Relaxed structures from a DFT study of interstitial C in Zn4SeS3 (P-43m)

They can include metastable forms and reference structures, such as a clean host or a free molecule. Learned potentials proposed many of the starting structures, and made any amorphous part.

A periodic cell (CS18Se6Zn24, charge +2), relaxed in r2SCAN with forces of up to 0.31 eV/Å left:
49
Lattice="-5.4591 -5.4591 5.4591 -5.4591 5.4591 5.4591 -5.4591 0 -10.9182" pbc="T T T"
Se -5.467 -0.001 -10.904
Zn -7.268 0.994 -6.501
S -8.128 -2.734 -5.484
Se -5.406 -0.014 -5.484
S -8.267 2.729 -5.422
Zn -9.336 -4.191 -4.151
Zn -6.778 -1.44 -4.067
Zn -9.591 1.387 -3.991
C -10.479 -3.068 -3.019
S -8.112 0.035 -2.785
S -2.722 -0.023 -2.747
S -10.926 2.744 -2.722
S -11.434 -2.189 -2.218
Zn -4.037 -1.405 -1.407
Zn -12.299 1.409 -1.441
Zn -6.792 1.436 -1.402
Zn -9.481 4.037 -1.431
Zn -9.041 -1.04 -1.046
S -8.112 -2.781 0.023
Se -10.897 0.026 0.007
Se -5.459 -0.027 -0.02
S -8.17 2.722 -0.027
Zn -9.493 -4.073 1.414
Zn -12.268 -1.458 1.389
Zn -6.815 -1.39 1.436
Zn -9.456 1.444 1.433
Zn -4.119 1.392 1.389
Zn -6.857 4.062 1.373
S -10.886 -2.748 2.691
S -13.563 -0.065 2.715
S -2.79 -0.053 2.693
S -8.169 -0.002 2.73
S -10.889 2.716 2.73
S -5.47 2.73 2.705
S -5.489 -2.752 2.75
Zn -6.869 -4.1 4.043
Zn -4.081 -1.485 4.048
Zn -9.548 -1.395 4.002
Zn -12.259 1.366 4.03
Zn -6.851 1.422 4.038
Zn -4.136 4.051 4.042
S -8.249 -2.776 5.408
Se -10.897 -0.022 5.449
Se -5.435 -0.014 5.437
S -8.18 2.722 5.454
Zn -7.296 -1.035 6.449
Zn -9.586 1.465 6.818
Zn -6.855 4.036 6.845
S -8.267 0.048 8.194

A periodic cell (CS18Se6Zn24, charge +4), relaxed in r2SCAN:
49
Lattice="-5.4591 -5.4591 5.4591 -5.4591 5.4591 5.4591 -5.4591 0 -10.9182" pbc="T T T"
Zn -6.939 1.457 -6.892
Se -5.351 0.145 -5.582
Se -10.917 -0.001 -5.393
S -8.214 2.739 -5.443
S -7.95 -2.939 -5.083
Zn -9.958 -4.089 -4.091
Zn -6.806 -0.944 -4.124
Zn -9.511 1.424 -4.06
S -2.725 0.018 -2.752
S -10.996 -2.666 -2.728
S -8.206 0.061 -2.71
S -10.944 2.732 -2.737
S -5.477 2.746 -2.702
Zn -12.155 1.16 -1.597
Zn -9.432 -1.491 -1.501
Zn -6.851 1.42 -1.406
Zn -6.821 -4.091 -0.98
Zn -3.714 -1.052 -1.043
Zn -9.839 3.678 -1.037
Se -10.795 -0.086 -0.106
Se -5.519 -0.004 0.005
S -8.218 -2.694 0.054
S -8.145 2.723 0.058
Zn -12.115 -1.567 1.194
Zn -9.303 1.161 1.262
Zn -6.876 -1.397 1.432
Zn -1.435 -1.412 1.409
Zn -4.095 1.438 1.364
Zn -9.511 -4.013 1.479
Zn -6.825 4.04 1.497
C -12.678 1.781 1.744
S -13.41 0.409 2.469
S -11.307 2.507 2.478
S -5.477 -2.744 2.718
S -2.72 0.033 2.693
S -8.157 -0.01 2.802
S -5.451 2.696 2.758
Zn -4.415 -1.033 3.709
Zn -4.054 4.027 4.04
Zn -6.882 -4.017 4.055
Zn -9.501 -1.418 4.052
Zn -6.828 1.417 4.099
S -8.209 -2.743 5.442
Se -5.538 5.376 5.376
Se -10.853 -0.092 5.54
S -8.194 2.693 5.487
Zn -6.944 -1.393 6.814
Zn -9.527 1.411 6.884
S -8.236 -0.016 8.186

A periodic cell (CS18Se6Zn24, atomic moments summing to 1.2 μB), relaxed in r2SCAN with forces of up to 0.18 eV/Å left:
49
Lattice="-5.4591 -5.4591 5.4591 -5.4591 5.4591 5.4591 -5.4591 0 -10.9182" pbc="T T T"
Zn -6.863 -1.377 -9.494
Zn -9.579 -1.492 -6.794
Zn -7.163 1.203 -6.664
S -8.074 -2.724 -5.515
Se -5.401 0.034 -5.515
Se -10.953 -0.023 -5.415
S -8.314 2.738 -5.387
Se -10.906 -5.362 -5.341
Zn -6.78 -1.378 -4.1
Zn -9.274 -4.024 -4.01
Zn -9.565 1.379 -3.98
S -8.075 0.055 -2.773
S -11.736 -2.696 -2.68
C -10.081 -2.739 -2.741
S -2.722 -0.023 -2.725
S -10.931 2.742 -2.718
Zn -9.251 -1.461 -1.465
Zn -4.061 -1.417 -1.413
Zn -12.27 1.351 -1.425
Zn -6.812 1.447 -1.413
Zn -9.475 4.06 -1.449
Se -10.82 -0.087 -0.113
S -8.064 -2.755 0.05
Se -5.46 -0.001 -0.014
S -8.176 2.734 -0.018
Zn -12.243 -1.445 1.31
Zn -9.523 1.374 1.339
Zn -9.457 -4.051 1.385
Zn -6.832 -1.366 1.438
Zn -4.105 1.4 1.427
Zn -6.856 4.053 1.396
S -10.883 -2.742 2.672
S -13.514 -0.087 2.708
S -2.861 -0.096 2.746
S -8.192 0.023 2.723
S -10.895 2.712 2.695
S -5.52 -2.738 2.775
S -5.474 2.743 2.762
Zn -9.565 -1.375 3.989
Zn -12.276 1.381 4.042
Zn -6.888 -4.081 4.099
Zn -6.87 1.404 4.08
Zn -4.147 4.115 4.123
S -8.315 -2.749 5.389
Se -10.901 -0.004 5.467
S -8.188 2.748 5.474
Zn -7.195 -1.221 6.692
Zn -9.579 1.48 6.862
S -8.318 0.087 8.223

A periodic cell (CS18Se6Zn24, charge -2), relaxed in r2SCAN with forces of up to 0.14 eV/Å left:
49
Lattice="-5.4591 -5.4591 5.4591 -5.4591 5.4591 5.4591 -5.4591 0 -10.9182" pbc="T T T"
Zn -6.702 -1.317 -9.286
S -8.221 0.054 -8.144
Zn -6.852 1.406 -6.847
S -8.209 -2.73 -5.509
S -8.292 2.66 -5.502
Se -5.492 -0.032 -5.449
Zn -9.509 -4.085 -4.143
Zn -9.606 1.272 -4.114
Zn -6.612 -1.7 -3.942
S -10.952 -2.788 -2.833
S -8.168 -0.079 -2.837
S -2.671 0.17 -2.781
S -5.529 2.695 -2.789
S -10.885 2.626 -2.646
Zn -9.467 -1.5 -1.54
Zn -12.448 1.33 -1.458
Zn -6.956 1.384 -1.467
Zn -9.543 3.994 -1.331
Zn -3.727 -0.971 -1.065
S -8.149 -2.836 -0.172
Se -11.045 -0.233 -0.243
Se -0.051 0.011 -0.026
Se -5.524 0.104 0.045
S -8.256 2.635 0.016
Zn -9.892 1.276 1.219
Zn -9.526 -4.01 1.301
Zn -12.402 -1.473 1.327
Zn -6.896 -1.501 1.279
Zn -6.933 4.052 1.356
Zn -4.136 1.465 1.472
C -11.102 2.302 2.388
S -8.314 -0.18 2.519
S -13.795 -0.158 2.636
S -5.447 -2.695 2.686
S -5.613 2.73 2.76
Zn -12.295 1.331 3.623
S -9.804 2.569 3.579
Zn -7.466 1.604 3.816
Zn -6.843 -3.949 4.039
Zn -9.595 -1.401 4.01
Zn -4.158 4.022 4.041
Zn -4.121 -1.353 4.1
Se -5.644 0.061 5.331
Se -11.022 -0.022 5.388
S -8.26 -2.733 5.452
S -8.008 2.85 5.797
Zn -9.58 1.423 6.743
Zn -6.883 -1.381 6.799
S -8.311 -0.061 8.124

A periodic cell (CS18Se6Zn24, charge -1, atomic moments summing to 0.5 μB), relaxed in r2SCAN:
49
Lattice="-5.4591 -5.4591 5.4591 -5.4591 5.4591 5.4591 -5.4591 0 -10.9182" pbc="T T T"
Zn -6.876 -1.411 -9.5
Zn -9.556 -1.512 -6.758
Zn -7.145 1.261 -6.783
Zn -9.574 4.109 -6.799
Se -5.426 0.044 -5.555
S -8.084 -2.761 -5.488
Se -10.945 -5.407 -5.372
Se -10.968 -0.075 -5.386
S -8.361 2.697 -5.369
Zn -6.804 -1.365 -4.123
Zn -9.428 -4.016 -3.965
Zn -9.591 1.348 -3.965
S -8.023 0.116 -2.773
C -10.064 -2.71 -2.714
S -2.735 -0.032 -2.747
S -10.947 2.729 -2.701
S -11.74 -2.422 -2.393
Zn -9.179 -1.471 -1.516
Zn -9.47 4.074 -1.465
Zn -4.068 -1.422 -1.418
Zn -12.283 1.322 -1.398
Zn -6.765 1.487 -1.422
Se -10.782 -0.078 -0.104
Se -5.45 0 -0.014
S -8.163 2.742 -0.026
S -8.028 -2.759 0.073
Zn -9.469 -4.056 1.339
Zn -12.259 -1.446 1.252
Zn -9.53 1.383 1.333
Zn -6.823 -1.361 1.443
Zn -4.081 1.389 1.422
Zn -6.844 4.048 1.391
S -10.857 -2.713 2.642
S -13.517 -0.096 2.672
S -2.869 -0.124 2.735
S -8.169 0.048 2.723
S -10.905 2.722 2.687
S -5.52 -2.73 2.787
S -5.465 2.729 2.759
Zn -9.532 -1.367 3.972
Zn -12.301 1.366 4.019
Zn -6.894 -4.105 4.08
Zn -6.835 1.381 4.107
S -8.306 -2.763 5.373
Se -10.9 -0.02 5.44
S -8.203 2.727 5.46
Zn -7.167 -1.334 6.771
Zn -9.612 1.471 6.854
S -8.348 0.114 8.203

A periodic cell (CS18Se6Zn24, charge +1, atomic moments summing to 0.7 μB), relaxed in r2SCAN with forces of up to 0.18 eV/Å left:
49
Lattice="-5.4591 -5.4591 5.4591 -5.4591 5.4591 5.4591 -5.4591 0 -10.9182" pbc="T T T"
Zn -6.851 -1.394 -9.518
Zn -7.227 1.047 -6.541
S -8.107 -2.719 -5.476
Se -10.923 -0.002 -5.453
Se -5.38 0.003 -5.491
Se -10.893 -5.381 -5.355
S -8.277 2.731 -5.408
Zn -6.761 -1.406 -4.07
Zn -9.297 -4.059 -4.006
Zn -9.562 1.383 -3.985
S -8.08 0.047 -2.781
S -11.759 -2.673 -2.668
C -10.163 -2.735 -2.728
S -2.714 -0.014 -2.722
S -10.924 2.744 -2.721
Zn -9.272 -1.408 -1.447
Zn -4.046 -1.414 -1.409
Zn -12.265 1.379 -1.4
Zn -6.805 1.431 -1.387
Zn -9.46 4.039 -1.449
Se -10.841 -0.073 -0.099
S -8.097 -2.758 0.015
Se -5.444 -0.011 -0.006
S -8.169 2.727 -0.013
Zn -12.241 -1.427 1.329
Zn -9.513 1.369 1.346
Zn -9.455 -4.046 1.406
Zn -6.854 -1.359 1.415
Zn -4.109 1.404 1.423
Zn -6.857 4.063 1.391
S -10.894 -2.744 2.682
S -5.529 -2.738 2.75
S -13.522 -0.064 2.724
S -2.842 -0.094 2.736
S -8.19 0.018 2.728
S -10.876 2.7 2.709
S -5.461 2.756 2.747
Zn -9.562 -1.382 3.991
Zn -6.862 1.422 4.044
Zn -6.866 -4.091 4.091
Zn -4.127 -1.511 4.097
Zn -12.246 1.377 4.059
Zn -4.133 4.106 4.102
S -8.277 -2.746 5.412
Se -10.886 -0.017 5.47
S -8.175 2.737 5.464
Zn -7.274 -1.055 6.554
Zn -9.583 1.486 6.842
S -8.295 0.102 8.224

A periodic cell (CS18Se6Zn24, charge +3, atomic moments summing to 0.6 μB), relaxed in r2SCAN:
49
Lattice="-5.4591 -5.4591 5.4591 -5.4591 5.4591 5.4591 -5.4591 0 -10.9182" pbc="T T T"
Zn -6.928 1.449 -6.885
Se -5.373 0.112 -5.563
Se -10.92 0.006 -5.405
S -8.196 2.742 -5.45
S -7.928 -2.965 -5.134
Zn -9.868 -4.082 -4.081
Zn -6.818 -1.022 -4.103
Zn -9.495 1.426 -4.07
S -2.725 0.015 -2.757
S -10.986 -2.686 -2.732
S -8.208 0.051 -2.712
S -10.94 2.71 -2.742
Zn -9.462 -1.472 -1.477
Zn -12.245 1.253 -1.475
Zn -6.849 1.419 -1.417
Zn -6.836 -4.081 -1.052
Zn -3.726 -1.079 -1.065
Zn -9.82 3.683 -1.061
Se -10.816 -0.08 -0.09
S -8.217 -2.701 0.046
Se -5.505 -0.004 0.002
S -8.142 2.708 0.052
Zn -12.204 -1.461 1.285
Zn -9.428 1.257 1.339
Zn -6.886 -1.393 1.421
Zn -4.087 1.439 1.363
Zn -9.524 -4.011 1.46
Zn -6.827 4.042 1.466
C -12.644 1.751 1.726
S -13.387 0.346 2.464
S -11.242 2.492 2.469
S -10.933 -2.713 2.746
S -5.478 -2.745 2.71
S -2.72 0.022 2.691
S -8.169 -0.002 2.774
S -5.448 2.705 2.751
Zn -4.401 -1.056 3.726
Zn -9.501 -1.414 4.046
Zn -4.044 4.036 4.043
Zn -6.875 -4.028 4.058
Zn -6.837 1.404 4.073
S -8.198 -2.738 5.442
Se -5.522 5.39 5.396
Se -10.863 -0.071 5.52
S -8.184 2.688 5.481
Zn -6.926 -1.39 6.831
Zn -9.52 1.398 6.882
Zn -6.877 4.037 6.871
S -8.216 -0.007 8.188

A periodic cell (CS18Se6Zn24, charge +2), relaxed in r2SCAN with forces of up to 0.11 eV/Å left:
49
Lattice="-5.4591 -5.4591 5.4591 -5.4591 5.4591 5.4591 -5.4591 0 -10.9182" pbc="T T T"
Zn -7.103 1.246 -6.753
S -7.916 -2.628 -5.599
Se -5.373 0.077 -5.58
Se -10.965 -0.049 -5.38
S -8.207 2.771 -5.44
Zn -8.556 -4.124 -4.079
Zn -6.656 -1.323 -4.095
Zn -9.507 1.376 -4.073
C -10.472 -3.995 -3.975
S -11.186 -2.881 -2.925
S -8.125 -0.023 -2.823
S -5.372 2.638 -2.752
S -10.839 2.794 -2.809
S -2.727 -0.032 -2.733
S -13.688 0.067 -2.638
Zn -9.353 -1.404 -1.452
Zn -12.137 1.402 -1.497
Zn -4.068 -1.383 -1.377
Zn -6.837 1.377 -1.423
Zn -9.437 4.075 -1.444
Zn -14.984 -1.318 -1.313
S -8.127 -2.764 -0.057
Se -10.825 -0.067 -0.111
Se -5.482 -0.01 0.018
S -8.153 2.719 -0.034
Se -0.274 0.244 0.236
Zn -12.109 -1.529 1.324
Zn -9.458 1.376 1.35
Zn -9.437 -4.078 1.356
Zn -6.869 -1.399 1.4
Zn -6.854 4.042 1.396
Zn -4.201 1.437 1.459
Zn -1.593 -1.475 1.566
S -8.177 0.002 2.729
S -10.836 2.725 2.69
S -5.519 -2.755 2.776
S -13.282 -0.17 2.809
S -2.911 -0.032 2.779
S -5.496 2.808 2.862
Zn -7.092 -3.925 3.992
Zn -9.581 -1.347 3.997
Zn -4.158 -1.482 4.149
Zn -12.131 1.42 4.113
Zn -6.875 1.374 4.103
S -8.368 -2.712 5.464
Se -10.859 -0.017 5.534
S -8.204 2.732 5.488
Zn -7.163 -1.285 6.753
Zn -9.549 1.435 6.902

A periodic cell (CS18Se6Zn24, charge +2), relaxed in r2SCAN with forces of up to 0.10 eV/Å left:
49
Lattice="-5.4591 -5.4591 5.4591 -5.4591 5.4591 5.4591 -5.4591 0 -10.9182" pbc="T T T"
Zn -6.956 1.263 -6.679
S -7.975 -2.543 -5.825
Se -10.824 -0.034 -5.509
S -8.218 2.767 -5.471
Se -5.546 -0.028 -5.281
Zn -9.417 -3.991 -5.044
Zn -9.484 1.377 -4.076
Zn -6.944 -1.484 -3.967
Zn -4.156 1.435 -3.96
C -9.501 -4.081 -3.126
S -13.549 -0.086 -2.817
S -2.8 -0.016 -2.764
S -10.819 2.792 -2.815
S -5.513 -2.775 -2.679
S -8.254 -0.047 -2.69
S -5.577 2.8 -2.681
S -10.676 -3.011 -2.473
Zn -12.202 1.378 -1.62
Zn -4.065 -1.417 -1.393
Zn -6.906 1.379 -1.38
Zn -6.782 -3.894 -1.126
Zn -9.411 -1.302 -1.143
Zn -9.71 3.948 -1.146
Se -11.007 0.048 0.024
Se -5.459 0.002 -0.036
S -8.225 2.689 0.046
S -8.206 -2.693 0.19
Zn -4.052 1.426 1.294
Zn -12.37 -1.383 1.376
Zn -6.895 4.049 1.418
Zn -6.803 -1.315 1.46
Zn -9.543 1.376 1.468
S -2.642 0.11 2.609
S -5.473 2.662 2.648
S -5.408 -2.728 2.67
S -8.188 0.016 2.765
S -13.932 0.206 3.052
Zn -4.024 -1.285 3.832
Zn -6.895 -4.045 3.895
Zn -4.031 3.961 3.878
Zn -9.538 -1.369 4.049
Zn -6.835 1.4 4.072
Se -5.515 5.354 5.176
S -8.162 -2.752 5.358
Se -10.928 -0.033 5.496
S -8.157 2.731 5.451
Zn -6.845 -1.409 6.661
Zn -9.464 1.378 6.823
Zn -6.812 4.09 6.809

A periodic cell (CS18Se6Zn24, charge +1, atomic moments summing to 0.7 μB), relaxed in r2SCAN with forces of up to 0.22 eV/Å left:
49
Lattice="-5.4591 -5.4591 5.4591 -5.4591 5.4591 5.4591 -5.4591 0 -10.9182" pbc="T T T"
S -8.136 -0.037 -8.24
Zn -9.439 -1.402 -6.87
Zn -6.858 1.394 -6.908
S -8.159 -2.77 -5.481
Se -5.464 -0.05 -5.514
S -8.148 2.729 -5.51
Se -10.859 5.395 -5.492
Zn -9.466 -4.12 -4.102
Zn -6.815 -1.494 -4.111
Zn -9.486 1.407 -4.146
Zn -12.264 4.011 -4.104
Zn -4.346 1.063 -3.717
S -10.978 -2.784 -2.888
S -13.579 -0.041 -2.771
S -8.141 -0.023 -2.818
S -2.623 -0.041 -2.753
S -10.852 2.708 -2.762
S -5.535 2.702 -2.673
Zn -9.845 -1.139 -1.832
Zn -12.309 1.421 -1.461
Zn -3.94 -1.47 -1.429
Zn -6.906 1.341 -1.356
Zn -9.453 4.055 -1.447
Se -5.377 -0.045 -0.086
C -7.448 -2.775 -0.044
S -9.046 -2.666 0.025
Se -10.935 0.012 -0.037
S -8.171 2.717 -0.022
Zn -6.782 4.022 1.319
Zn -6.603 -1.532 1.354
Zn -12.331 -1.408 1.381
Zn -9.407 1.308 1.351
Zn -4.016 1.358 1.361
S -8.072 -0.114 2.621
S -10.776 2.708 2.632
S -13.571 0.042 2.748
S -5.412 2.695 2.665
S -5.314 -2.805 2.752
Zn -9.447 -1.43 3.971
Zn -6.8 1.337 3.973
Zn -12.104 1.435 4.019
Zn -6.768 -4.083 4.054
S -8.182 -2.79 5.368
Se -10.816 -0.05 5.413
Se -5.418 -0.032 5.411
S -8.107 2.657 5.413
Zn -6.9 -1.419 6.721
Zn -9.43 1.344 6.821
Zn -9.485 -1.423 9.448

A periodic cell (CS18Se6Zn24, charge -1, atomic moments summing to 0.5 μB), relaxed in r2SCAN:
49
Lattice="-5.4591 -5.4591 5.4591 -5.4591 5.4591 5.4591 -5.4591 0 -10.9182" pbc="T T T"
C -8.149 0.833 -8.192
S -7.875 -0.853 -7.886
Zn -6.93 1.727 -6.981
Se -5.537 0.076 -5.572
S -8.198 -2.925 -5.361
S -8.186 2.868 -5.374
Zn -6.836 -1.421 -4.175
Zn -9.368 1.309 -4.117
Zn -9.584 -4.15 -3.975
S -10.794 -2.574 -2.768
S -2.809 -0.007 -2.771
S -10.794 2.529 -2.764
S -8.055 -0.019 -2.743
Zn -6.86 -4.039 -1.412
Zn -4.085 -1.415 -1.415
Zn -9.425 -1.331 -1.404
Zn -12.307 1.348 -1.41
Zn -6.791 1.399 -1.374
Zn -9.605 4.034 -1.409
S -8.176 -2.729 -0.01
Se -10.883 -0.009 0.014
Se -5.372 0.023 0.043
Se -0.104 -0.037 0.046
S -8.195 2.734 -0.036
Zn -9.583 -4.079 1.326
Zn -6.812 -1.412 1.351
Zn -9.492 1.417 1.377
Zn -6.909 4.099 1.362
Zn -12.303 -1.338 1.468
Zn -3.968 1.504 1.466
S -8.157 -0.012 2.649
S -5.557 -2.874 2.684
S -10.9 -2.723 2.719
S -10.922 2.725 2.688
S -5.518 2.832 2.697
S -13.668 -0.015 2.801
Zn -6.794 1.355 3.948
Zn -9.495 -1.367 3.994
Zn -6.967 -4.117 4.067
Zn -4.18 -1.728 4.122
Zn -4.104 4.088 4.084
S -8.211 2.594 5.327
S -8.174 -2.637 5.381
Se -10.927 -0.016 5.407
Se -5.368 -0.022 5.359
Zn -6.786 3.73 6.731
Zn -6.81 -1.357 6.795
Zn -9.522 1.356 6.824
S -8.194 -0.021 8.163

A periodic cell (CS18Se6Zn24, charge +4), relaxed in r2SCAN:
49
Lattice="-5.4591 -5.4591 5.4591 -5.4591 5.4591 5.4591 -5.4591 0 -10.9182" pbc="T T T"
Zn -7.001 -1.539 -9.362
Zn -9.617 -1.543 -6.719
Zn -7.075 1.155 -6.668
Se -5.411 -0.011 -5.498
S -8.11 -2.704 -5.413
Se -10.933 -0.005 -5.427
S -8.212 2.723 -5.432
Se -11.085 -5.224 -5.25
C -11.902 -3.711 -4.468
Zn -9.047 -4.224 -4.085
Zn -6.738 -1.395 -4.019
Zn -9.547 1.384 -4.02
Zn -12.376 -1.024 -3.904
S -11.202 -3.018 -3.078
S -2.775 -0.112 -2.859
S -8.101 0.041 -2.794
S -10.9 2.737 -2.732
S -13.753 0.142 -2.583
Zn -4.045 -1.436 -1.422
Zn -6.801 1.438 -1.428
Zn -9.501 4.03 -1.404
Zn -12.224 1.456 -1.339
Zn -9.08 -1.072 -1.116
Se -5.414 -0.002 -0.061
S -8.168 2.693 -0.064
S -8.1 -2.773 -0.024
Se -10.891 -0.05 -0.026
Zn -9.483 -4.06 1.318
Zn -6.807 -1.395 1.347
Zn -6.859 3.994 1.295
Zn -12.239 -1.475 1.38
Zn -9.478 1.422 1.355
Zn -4.251 1.16 1.616
S -10.835 -2.777 2.685
S -5.456 -2.726 2.702
S -8.094 0.036 2.662
S -10.864 2.686 2.722
S -5.485 2.733 2.742
S -13.505 -0.117 2.799
S -2.854 -0.155 2.852
Zn -6.848 -4.202 3.632
Zn -9.756 -1.069 3.666
Zn -3.818 3.794 3.813
Zn -12.208 1.376 4.067
Zn -6.867 1.392 4.096
S -8.168 2.74 5.447
Se -10.832 -0.061 5.485
S -7.815 -3.031 5.717
Zn -9.521 1.45 6.801

A periodic cell (CS18Se6Zn24, charge +1, atomic moments summing to 0.7 μB), relaxed in r2SCAN with forces of up to 0.21 eV/Å left:
49
Lattice="-5.4591 -5.4591 5.4591 -5.4591 5.4591 5.4591 -5.4591 0 -10.9182" pbc="T T T"
Zn -6.886 -1.397 -9.448
S -8.136 0.068 -8.122
Zn -9.486 -1.382 -6.868
Zn -6.847 1.446 -6.642
S -8.101 -2.738 -5.516
Se -5.472 -0.056 -5.364
S -8.285 2.709 -5.358
Zn -9.159 -4.39 -4.359
Zn -6.885 -1.435 -3.961
Zn -9.542 1.309 -3.963
Zn -4.055 1.333 -3.974
S -10.884 -2.652 -3.606
S -2.729 -0.057 -2.665
S -5.53 2.643 -2.714
S -10.914 2.716 -2.723
S -8.273 -0.119 -2.626
C -10.924 -2.774 -2.009
Zn -6.92 1.329 -1.353
Zn -12.255 1.358 -1.439
Zn -6.85 -4.064 -1.325
Zn -4.087 -1.422 -1.338
Zn -9.57 4.02 -1.342
Zn -9.542 -1.521 -1.158
S -8.221 2.699 0.031
S -8.147 -2.795 0.142
Se -10.979 -0.029 0.072
Se -5.492 -0.038 0.051
Zn -4.086 1.349 1.437
Zn -9.549 1.391 1.436
Zn -6.887 4.039 1.413
Zn -12.356 -1.461 1.464
Zn -6.867 -1.389 1.489
S -5.491 2.695 2.723
S -5.462 -2.721 2.796
S -13.646 -0.035 2.816
S -8.242 -0.008 2.772
S -10.932 2.699 2.789
Zn -9.642 -1.42 4.005
Zn -6.87 -4.072 4.064
Zn -6.922 1.439 4.055
Zn -4.107 3.971 4.06
S -8.321 -2.782 5.381
Se -5.48 0.031 5.42
Se -10.924 -0.027 5.504
S -8.207 2.725 5.524
Se -5.484 5.4 5.454
Zn -7.27 -1.125 6.509
Zn -9.573 1.422 6.899
S -8.241 -0.013 8.227

A periodic cell (CS36Se12Zn48, charge +2), relaxed in r2SCAN:
97
Lattice="5.4591 10.9182 5.4591 5.4591 5.4591 -10.9182 -5.4591 10.9182 -5.4591" pbc="T T T"
Se 0 16.375 -16.37
S 2.734 10.915 -13.638
Zn 1.397 14.953 -12.35
Zn 1.859 20.819 -11.927
S 2.721 13.655 -10.921
Se 0.021 16.364 -10.905
Se 5.476 16.366 -10.891
S 2.78 19.061 -10.877
Se 5.457 21.838 -10.902
Zn 3.612 9.908 -9.926
Zn 1.32 12.391 -9.557
Zn 6.84 12.36 -9.485
Zn -1.406 14.96 -9.489
Zn 4.045 14.983 -9.523
Zn 1.375 17.792 -9.469
Zn 4.101 20.433 -9.471
C 5.896 7.863 -8.479
S -2.72 10.922 -8.191
S 2.653 10.987 -8.17
S -0.004 13.671 -8.169
S 5.456 13.675 -8.176
S 2.719 16.376 -8.196
S 8.2 16.378 -8.175
S -0.001 19.108 -8.153
S 5.454 19.079 -8.179
S 2.724 21.829 -8.187
S 5.451 24.551 -8.184
S 4.92 8.716 -7.681
Zn 1.328 9.519 -6.86
Zn -1.374 12.295 -6.887
Zn 4.065 12.377 -6.866
Zn 4.036 17.765 -6.854
Zn 6.809 20.451 -6.906
Zn 4.038 23.232 -6.854
Zn 1.409 14.994 -6.845
Zn 6.871 15.003 -6.848
Zn 1.403 20.45 -6.826
Zn 3.612 6.443 -6.48
S 2.73 2.731 -5.45
S -2.675 13.65 -5.485
S 2.722 13.642 -5.456
S 8.191 13.651 -5.459
Se 5.438 16.366 -5.461
S 2.728 19.101 -5.459
S 8.124 19.071 -5.496
Se 5.445 21.833 -5.46
S 2.66 8.204 -5.4
Se 0.001 10.928 -5.443
Se 5.446 10.947 -5.427
Se 0.017 16.384 -5.444
Zn -3.873 12.19 -4.159
Zn -1.371 9.476 -4.083
Zn 9.539 14.946 -4.061
Zn -1.344 14.957 -4.059
Zn 4.039 14.976 -4.061
Zn 4.039 20.43 -4.069
Zn 1.331 6.82 -3.981
Zn 4.072 9.5 -3.997
Zn 1.411 12.313 -4.044
Zn 6.888 12.37 -4.004
Zn 1.414 17.78 -4.043
Zn 6.781 17.779 -4.05
S 8.114 16.321 -2.763
S 2.731 5.457 -2.71
S 0.001 8.2 -2.699
S -2.665 10.864 -2.714
S 2.727 10.903 -2.722
S 0.022 13.646 -2.713
S 5.419 13.629 -2.729
S -2.665 16.427 -2.75
S 2.728 16.371 -2.722
S 0.032 19.138 -2.73
S 5.431 19.106 -2.721
Zn 1.404 4.021 -1.415
Zn 4.062 6.85 -1.366
Zn -1.408 6.881 -1.414
Zn 1.415 9.514 -1.366
Zn -1.335 12.289 -1.406
Zn 4.039 12.297 -1.381
Zn 6.796 14.91 -1.381
Zn 1.411 14.986 -1.376
Zn -1.326 17.84 -1.389
Zn 4.035 17.761 -1.388
Zn 1.426 20.448 -1.397
Se 0.026 5.474 -0.005
S 2.734 8.18 0.027
Se 5.459 10.926 0.012
S 2.722 13.639 0.007
Se 5.45 16.371 0.006
S 2.725 19.102 0.006
Zn 4.066 9.529 1.409
Zn 1.415 12.313 1.415
Zn 6.865 12.314 1.409
Zn 4.04 14.969 1.391
Zn 1.41 17.773 1.411
S 5.456 13.652 2.724
Zn 4.084 12.316 4.037
